Calculated properties

r2SCAN+rVV10//rev-vdW-DF2 run on CHCHCCHCHCHCCH* + O* → CHCHCCHCHCHCC* + OH* step on the (100) surface of Rh (remark: the same calculation in rev-vdW-DF2 missed its lab check) finished: activation barrier with respect to the separately adsorbed reactants = 1.36 eV
r2SCAN+rVV10 run on amorphous InGaZnO₄ network, reaction Zn-O + HBr → Zn-Br + H-O of one molecule with one Zn-O bond, at one 2.05 Å bond picked for a low transition state, with the attacked Zn bonded to 4 O, and the leaving O to 2 Ga and 2 Zn at angles of 99°, 113° and 126° to the bond, in the product (remark: a learned potential made the glass; other bonds change too; the molecule falls apart with no barrier) finished: net Bader charge of the zinc atom under attack = 1.24 e, Bader charge of the leaving oxygen = -1.30 e, net atomic charge of the molecule's Br from Bader analysis = -0.58 e, q_Bader(transferred H) = 0.60 e
r2SCAN+rVV10 run on ZrO₂ (monoclinic, P21/c) with an S anion-site fraction of 1.56%, variable-cell relaxation to zero stress, Zr₃₂O₆₃S supercell finished: mean Born charge of zirconium = 5.31 e, mean Born charge of oxygen = -2.67 e, mean Born charge of sulfur = -2.00 e
r²SCAN run on hexagonal lanthanum sesquioxide (No. 164), Sr substituting for La complexed with Si substituting for La, defect charge -2, C1 point symmetry (remark: the structure may be metastable in r2SCAN) finished: average Si–O bond length over 2 bonds to the defect Si = 1.715 angstrom, total spin magnetic moment = 0 μ_B
GGA-PBEsol run on barium-doped Hf₀.₅Zr₀.₅O₂, monoclinic P21/c polymorph, 6.25% cation-site substitution, 3.12% of O sites vacant as compensation, εxx = εyy = -2% referred to the polar phase's (111) plane, this phase's own lowest-energy orientation, one SQS realization, Hf₁₅Zr₁₅Ba₂O₆₂ (remark: not checked against measurements) finished: energy difference from the polar Pca2_1 film, E − E_film(Pca2_1) = 25.4 meV per formula unit
r2SCAN+rVV10//rev-vdW-DF2 run on reaction Al(N(CH3)2)3* → Al(N(CH3)2)2* + N(CH3)2* on Al/Cu-terminated θ-CuAl2(101) (remark: the same calculation in rev-vdW-DF2 missed its lab check) finished: ETS − EIS, with the adsorbed reactant as initial state = 0.50 eV, Ea,app (from the gas-phase reactant) = -2.20 eV
r2SCAN+rVV10 on rev-vdW-DF2 geometries run on bare tetragonal SrTiO3(001), SrO-ended, ordered monolayer of C6H6O (R-OH → RO* + H*, R = phenyl, H* on a surface anion) (remark: not checked against measurements; a small difference, which magnifies errors) finished: incremental reaction energy per added molecule (2.20 → 3.30 nm⁻², negative if exothermic) = -1.6 eV, incremental reaction energy per added molecule (3.30 → 4.95 nm⁻², negative if exothermic) = -1.3 eV
transition-state theory on r2SCAN+rVV10 run on hydrogen-passivated (2×1) reconstruction of the germanium (001) surface, outside the reaction site, reaction GeCl4(g) → GeCl3* + Cl* (dissociative adsorption) at the two atoms of one dimer (bare Ge and bare Ge), 2.56 nm² slab cell (remark: this method missed its lab check on barriers) finished: log10 r (r in s⁻¹ per free site), from the gas phase at 1 Torr and 300 °C = 3.0, log10 r (r in s⁻¹ per free site), from the gas phase at 1 Torr and 400 °C = 2.8, log10 r (r in s⁻¹ per free site), from the gas phase at 1 Torr and 500 °C = 2.7, log k (base 10, s⁻¹) referenced to the adsorbed state, T = 300 °C = 10.4, log k (base 10, s⁻¹) referenced to the adsorbed state, T = 400 °C = 10.7, log k (base 10, s⁻¹) referenced to the adsorbed state, T = 500 °C = 10.9
r2SCAN+rVV10//rev-vdW-DF2 run on reaction H₂* + Br* → HBr* + H* on Si-terminated Mo₅Si₃(110) (remark: the same calculation in rev-vdW-DF2 missed its lab check; DFT didn't follow the whole path) finished: activation barrier with respect to the separately adsorbed reactants = 1.53 eV
rev-vdW-DF2 run on sublimation Fe2(C4H14NSi2)4(s) → Fe2(C4H14NSi2)4(g) (C4H14NSi2 has SMILES C[SiH](C)[N-][SiH](C)C), molecular solid, space group: P1̄, formula units per primitive cell: 1 (remark: this method missed its lab check on differences between like compounds; the crystal's bond lengths may be wrong, to judge by measurements; this functional's sublimation energies depend on the pseudopotentials) finished: solid-to-gas enthalpy change at 298 K = 163.8 kJ mol⁻¹
r²SCAN run on B3 aluminium arsenide, Cr substituting for Al, total magnetic moment 3 μB for q = 0 and 4 μB for q = -1 (remark: such values missed their lab check) finished: Franck–Condon relaxation energy in charge state 0 after a vertical transition from charge state -1 = 0.18 eV, Huang–Rhys factor in charge state 0, starting from the geometry of charge state -1 = 10, effective vibrational quantum ħΩ at charge 0 along the generalized coordinate Q between charge states 0 and -1 = 16 meV, Franck–Condon relaxation energy in charge state -1 after a vertical transition from charge state 0 = 0.17 eV, Huang–Rhys factor in charge state -1, starting from the geometry of charge state 0 = 9.8, effective vibrational quantum ħΩ at charge -1 along the generalized coordinate Q between charge states 0 and -1 = 15 meV
r²SCAN run on BN (F-43m), Si migration by the interstitial mechanism, path: the lowest for long-range travel, charge +2 (remark: a rival form or path lies close; not checked against measurements) finished: minimum eigenvalue of ΔPij = Pij(saddle) − ⟨Pij(ground state)⟩, averaged over orientations, P being the elastic dipole tensor (positive for expansion) = -17.0 eV, second-largest eigenvalue of the migration dipole tensor P_sad − ⟨Pgs⟩, ground state averaged over its orientations, positive sign for dilation = -12.1 eV, max. principal value of the migration dipole tensor, transition state minus orientational average of the ground state (> 0 for expansion) = 17.4 eV
DD-PBE0 on r2SCAN geometries run on one additional Ge atom in an amorphous SiOₓ network with x = 1.5, net charge 0, mean of per-cell minimum-energy sites (remark: not checked against measurements; the glass is a bond-switching model) finished: incorporation energy relative to an isolated Ge atom = -1.52 eV
r2SCAN+rVV10 run on a free-standing (-111) film of 5 cation layers cut from monoclinic (P21/c) HfO2, with 6 H2O taken up on each face per 44 Å² cell (remark: not checked against measurements) finished: surface stress component parallel to the 6.69 Å lattice vector (positive = tensile) = 1.60 N/m
HSE06 on r2SCAN geometries run on Ga-Zn-O in the amorphous phase (Ga:Zn at. ratio 1:2), Ga atom (bonded to 4 O at 1.84 to 1.88 Å), defect-free quenched configuration #4 (remark: such values missed their lab check; a learned potential made the glass) finished: C_Q (e²qQ/h) of ⁷¹Ga = -18.7 MHz
r2SCAN+rVV10 run on trimethylsilylated α-cristobalite SiO₂(101) with 2.4 OSiMe3 and 2.4 OH per nm², etch step (*O)Si(CH3)3 + HF(g) + H2O(g) → (*O)SiF(CH3)2 + CH4(g) + H2O(g) (HF replacing CH3, with H2O as the proton's relay), lateral cell area of 1.63 nm² (remark: this method missed its lab check on barriers; a higher saddle may lie on the way) finished: energy barrier from the adsorbed state = 2.42 eV, ΔETS (relative to the separated reactants) = 0.93 eV, reverse reaction barrier with the products still adsorbed = 3.37 eV
one-shot HSE06 on r2SCAN+rVV10 orbitals and geometries run on a free-standing (011) film of 4 cation layers cut from polar orthorhombic (Pca21) Hf0.5Zr0.5O2, polar axis c, Hf and Zr in alternate planes, with 1 × (F⁻ added on the positive face and O replaced by F on the negative face) per 37 Å² cell (remark: not checked against measurements; the bare film is only metastable) finished: ΔE per added surface charge pair vs. the bare slab (HF consumed, H₂O released, ΔE < 0 is favorable) = -4.105 eV, ionisation potential shift relative to the clean slab (measured from the bulk valence band maximum, averaged over the two faces) = 1.10 eV
r2SCAN+rVV10//rev-vdW-DF2 run on Ni(CO)₄ adsorbed on the H-precovered (10.7 nm⁻²), Al/Ni-terminated NiAl(110) surface, simulation cell of 0.94 nm² in the surface plane (remark: the same calculation in rev-vdW-DF2 missed its lab check on clean surfaces; the layer rearranges into a higher form than its reference, and a lower one may exist) finished: chemisorption or physisorption energy (negative if bound) = -1.21 eV, adsorption energy penalty vs. the clean surface (positive = weaker binding) = 0.91 eV
harmonic transition-state theory on RPBE//rev-vdW-DF2 run on Mo(NH₂)(PF₃)(ad) → Mo(NH)(PF₃)(ad) + H(ad) on β-Mo₂N(001) (Mo/N-terminated) finished: log10 of the forward rate constant in s⁻¹ at 200 °C = -2.8, log10 of the forward rate constant in s⁻¹ at 300 °C = -0.2, log10 of the forward rate constant in s⁻¹ at 400 °C = 1.7
r²SCAN run on Ga-Zn-O in the amorphous phase (Ga:Zn at. ratio 5:1), O atom (bonded to 3 Ga; 2.73 Å from the defect) at an O vacancy (charge 0; the missing O was bonded to 3 Ga; nearest metals Ga at 1.5 Å, Ga at 1.6 Å, Ga at 2.1 Å, Ga at 3.6 Å and Ga at 3.7 Å) (remark: not checked against measurements; a learned potential made the glass; with the core hole its sign may differ) finished: O 1s BE shift (initial state only) vs. mean O BE of the defect-free film = -0.15 eV, initial-state O 1s core-level binding energy shift relative to the same atom in the defect-free structure = 0.07 eV
DD-RSH-CAM run on ordered Sc₀.₁₂₅Al₀.₈₇₅N (No. 8), Li substituting for Sc, ordered alloy finished: zero-phonon transition energy for electron capture by the q = -1 defect = 3.37 eV, lattice reorganization energy λ (e⁻ capture, initial q = -1) = 0.92 eV, avg. phonon energy (e⁻ capture at q = -1) = 75 meV, lower limit of the Huang-Rhys parameter for electron capture at q = -1 = 12.3, classical energy barrier to non-radiative electron capture by the defect in charge state -1 = 1.64 eV, PL band maximum ħω_max for radiative capture of a CBM electron in charge state -1 = 2.45 eV
r2SCAN-D4/SMD//B3LYP-D4 with no outer waters run on aqueous conversion of [Hf(C8H4O4)(OH)2(H2O)3] (distorted pentagonal bipyramidal, singlet, ligand bound by 2 carboxyl O) to [Hf(C8H5O4)(OH)3(H2O)2] (octahedral, singlet, ligand bound by 1 carboxyl O, protonated at carboxyl O), balanced by liquid water; ligand, in any protonation state: phthalate (remark: not checked against measurements) finished: standard free energy change ΔG° at 25 °C = -1.7 kJ mol⁻¹
r2SCAN+rVV10 run on single Ta adatom at a close-packed step of fcc Co(100) (remark: this method missed its lab check on barriers; the adatom is metastable, as it's lower once it enters or rearranges the surface) finished: diffusion barrier for hops on the terrace above the step = 0.564 eV, diffusion barrier for hopping along the lower step edge = 0.313 eV, Ea for step descent by hopping (initial state at the upper step edge) = 1.179 eV, Schwoebel barrier for hopping over the step edge (descent saddle less terrace saddle) = 0.635 eV, step-edge exchange barrier for downward transport, referenced to the adatom at the upper edge = 0.499 eV, EES (exchange), descent saddle relative to terrace saddle = -0.045 eV
HSE run on a Si vacancy with added 4 H near the interface of pseudomorphic Si0.75Ge0.25 on Si(001), 3.4 Å into the Si from interface 1 (remark: one site in one model; not checked against measurements) finished: binding energy (positive if bound) relative to 4 separate atoms of interstitial H 6.8 Å into the Si (Fermi level at the CBM of Si0.75Ge0.25) = 7.39 eV
B2GP-PLYP-D3(BJ)//ωB97X-D3(BJ) run on gas-phase dissociative electron attachment e⁻ + MgCpCl → MgCl⁻ + Cp (remark: not checked against measurements) finished: thermochemical threshold Eth(0 K) = 2.12 eV
rev-vdW-DF2 run on H2O adsorbed on Ni-terminated δ-Ni2Si(100) (axes b < a < c) precovered with 15.3 Si per nm², 1.05 nm² cell finished: q_ads (Bader) = -0.04 e, ΔΦ (after minus before adsorption) = -0.30 eV, ω_max of the adsorbate (harmonic) = 3580 cm⁻¹
r2SCAN molecular dynamics run on fluorinated anatase TiO2(001), with 4.7 terminal F per nm², recoil ejection of TiF from the surface, 15.42 eV of recoil energy imparted along the outward normal to the entire TiF moiety, attached via 4 Ti–O bonds with its Ti lying 1.45 Å beneath the topmost atom, 1.28 nm² simulation cell, 0 K, single run finished: polar emission angle of TiFO on clearing the surface = 7 deg, in-plane centre-of-mass kinetic energy of the TiFO group as it comes free = 0.02 eV, rotational and vibrational kinetic energy of TiFO on leaving the surface = 0.38 eV, slab kinetic energy as TiFO clears the surface = 1.75 eV, maximum atomic displacement in the slab as the TiFO clears the surface = 0.64 angstrom
HSE06 on r2SCAN geometries run on amorphous In-Ga-Zn oxide (In:Ga:Zn = 2:3:1), O atom (bonded to 2 Ga at 1.80 to 1.86 Å), defect-free, quenched sample 4 (remark: such values missed their lab check; a learned potential made the glass) finished: electric quadrupole coupling constant C_Q of the O-17 nucleus = -5.35 MHz
harmonic transition-state theory on r2SCAN+rVV10//rev-vdW-DF2 run on surface reaction Co(CO)₄(a) → Co(CO)₃(a) + CO(a) on Si-terminated CoSi₂(111) with I preadsorbed at 5.4 atoms nm⁻², simulation cell of 1.12 nm² in the surface plane (remark: the same calculation in rev-vdW-DF2 missed its lab check on clean surfaces' barriers; the barrier may be too high, as the path starts above the reactants' lowest state; may be too fast, as any rise to the separated fragments isn't counted) finished: log10 of the forward rate constant in s⁻¹ at 200 °C = 8.9, log10 of the forward rate constant in s⁻¹ at 300 °C = 9.5, log10 of the forward rate constant in s⁻¹ at 400 °C = 9.9, decadic logarithm of the reactive sticking coefficient at 300 °C in the absence of blocking by the layer = 0.0
one-shot HSE06 on r2SCAN+rVV10 orbitals and geometries run on freestanding (110)-oriented rutile TiO₂ (P42/mnm) film 6 cation layers thick, 1 Zn_Ti and 1 V_O in a bare 2×1 cell of 38 Å², dopants in the first subsurface cation layer (remark: not checked against measurements) finished: solution energy (taking up wurtzite ZnO and giving off rutile TiO2) = 1.852 eV per Zn
r2SCAN+rVV10//rev-vdW-DF2 run on bond scission in CH₃OH* to give CH₃* and OH* on Ir(211) with a pre-existing CO adlayer of density 9.1 nm⁻², simulation cell of 1.09 nm² in the surface plane (remark: not checked against measurements) finished: ΔE of reaction with adsorbates at infinite separation = 0.40 eV
r²SCAN run on InP (indium monophosphide) (No. 216), ordered Bi-for-P substitution (1 per 8 P sites), neutral In₈P₇Bi supercell, space group F4̄3m, (111)[112̄] shear, all other stress components relaxed finished: shear stress (true) at 21% applied shear strain = 3.27 GPa, shear stress (true) at 22.8% applied shear strain = 3.36 GPa, shear stress (true) at 24.5% applied shear strain = 3.43 GPa, shear stress (true) at 26.2% applied shear strain = 3.47 GPa, shear stress (true) at 28% applied shear strain = 3.42 GPa, shear stress (true) at 31.5% applied shear strain = 3.34 GPa